{"compound": "Hf3Co", "space_group": "Cmcm", "method": "DFT (r2SCAN)", "density [g/cm³]": 12.93, "energy above competing phases [meV/atom]": 50, "cohesive energy [eV/atom]": 6.16, "states at Fermi level [per eV per atom]": 0.97}
{"compound": "L12 LuAl3", "method": "DFT (r2SCAN)", "density [g/cm³]": 5.91, "energy above competing phases [meV/atom]": -42, "cohesive energy [eV/atom]": 4.23, "states at Fermi level [per eV per atom]": 0.28}
{"compound": "GdFe4B", "space_group": "P6/mmm, #191", "method": "DFT (r2SCAN)", "density [g/cm³]": 8.18, "energy above competing phases [meV/atom]": -7, "cohesive energy [eV/atom]": 4.97, "states at Fermi level [per eV per atom]": 0.39}
{"compound": "MgZn2O3", "space_group": "Cmc21, #36", "method": "r²SCAN+rVV10", "density [g/cm³]": 4.79, "energy above competing phases [meV/atom]": 41, "cohesive energy [eV/atom]": 4.35}
{"compound": "Dy2ThSi4", "space_group": "Immm, #71", "method": "DFT (r2SCAN)", "density [g/cm³]": 7.56, "energy above competing phases [meV/atom]": -19, "states at Fermi level [per eV per atom]": 0.37}
{"compound": "Ca5Ni17Ge8", "space_group": "Amm2, #38", "method": "DFT (r2SCAN)", "density [g/cm³]": 6.64, "energy above competing phases [meV/atom]": -12, "cohesive energy [eV/atom]": 4.44, "states at Fermi level [per eV per atom]": 0.54}
{"compound": "UPd5Al2", "space_group": "I4/mmm, #139", "method": "DFT (r2SCAN)", "density [g/cm³]": 10.62, "energy above competing phases [meV/atom]": 2, "cohesive energy [eV/atom]": 4.94, "states at Fermi level [per eV per atom]": 0.62}
{"compound": "GaMoO4", "space_group": "I41md, #109", "method": "r²SCAN+U+rVV10", "density [g/cm³]": 6.03, "energy above competing phases [meV/atom]": 7}
{"compound": "HfZrSb", "space_group": "Pnma, #62", "method": "DFT (r2SCAN)", "density [g/cm³]": 9.73, "energy above competing phases [meV/atom]": 1, "cohesive energy [eV/atom]": 5.53, "states at Fermi level [per eV per atom]": 0.75}
{"compound": "AgCd3InS5", "space_group": "P1, #1", "method": "r²SCAN+rVV10", "density [g/cm³]": 4.83, "energy above competing phases [meV/atom]": 8, "cohesive energy [eV/atom]": 3.21}
{"compound": "Ca2Cu3Zn2", "space_group": "Cmcm", "method": "r²SCAN+rVV10", "density [g/cm³]": 5.22, "energy above competing phases [meV/atom]": 46, "cohesive energy [eV/atom]": 3.03, "states at Fermi level [per eV per atom]": 0.50}
{"compound": "SrMg2Ag", "space_group": "Cmcm", "method": "DFT (r2SCAN)", "density [g/cm³]": 3.74, "energy above competing phases [meV/atom]": -4, "cohesive energy [eV/atom]": 2.22, "states at Fermi level [per eV per atom]": 0.52}
{"compound": "niocalite Ca7NbSi4O17F", "measured": "density 3.32 g/cm³ (niocalite, measured specific gravity, natural crystal)", "method": "DFT (r2SCAN)", "density [g/cm³]": 3.29, "energy above competing phases [meV/atom]": -11, "cohesive energy [eV/atom]": 6.31}
{"compound": "ZrCuSn", "space_group": "Pnma, #62", "method": "DFT (r2SCAN)", "density [g/cm³]": 8.12, "energy above competing phases [meV/atom]": -28, "cohesive energy [eV/atom]": 4.69, "states at Fermi level [per eV per atom]": 0.39}
{"compound": "Hf2Ni2Si3", "space_group": "Cmcm, #63", "method": "DFT (r2SCAN)", "density [g/cm³]": 9.27, "energy above competing phases [meV/atom]": 51, "cohesive energy [eV/atom]": 5.93, "states at Fermi level [per eV per atom]": 0.35}
{"compound": "LaNiBN", "space_group": "P4/nmm, #129", "method": "DFT (r2SCAN)", "density [g/cm³]": 7.12, "energy above competing phases [meV/atom]": 4, "cohesive energy [eV/atom]": 5.93, "states at Fermi level [per eV per atom]": 0.44}